Simulation summary

With PBEsol, we obtain for Sc2CoIn8 in P4/mmm a minimum optical phonon frequency ω_min at the Γ point (imaginary modes negative) of 53.92 cm^-1.

With MACE-MPA-0 (machine-learned potential), we obtain for ordered Hg0.75Zn0.25S0.75Te0.25 in Pm a minimum optical phonon frequency ω_min at the Γ point (imaginary modes negative) of 19.36 cm^-1.

Calculations on Ta2CrCo in P4/mmm with HSE06 yield a minimum optical phonon frequency ω_min at the Γ point (imaginary modes negative) of 97.71 cm^-1.

Calculations on Cs2SnCl5Br in I4mm with PET-MAD-S 1.6 (machine-learned potential) yield a minimum optical phonon frequency ω_min at the Γ point (imaginary modes negative) of 46.06 cm^-1.

With PET-OMat-S (machine-learned potential), we obtain for V4CuTe8 in F-43m a minimum optical phonon frequency ω_min at the Γ point (imaginary modes negative) of 67.50 cm^-1.

Calculations on Ta5W3 in Im-3m with HSE06 yield a minimum optical phonon frequency ω_min at the Γ point (imaginary modes negative) of 122.0 cm^-1.

Calculations on C6H4ClNO2 in P1 (at 4 GPa) with PET-OMat-S+D3(BJ) (machine-learned potential) yield a minimum optical phonon frequency ω_min at the Γ point (imaginary modes negative) of 74.10 cm^-1.

With PET-MAD-S 1.6 (machine-learned potential), we obtain for La4AuAg2In in R-3m a minimum optical phonon frequency ω_min at the Γ point (imaginary modes negative) of 36.10 cm^-1.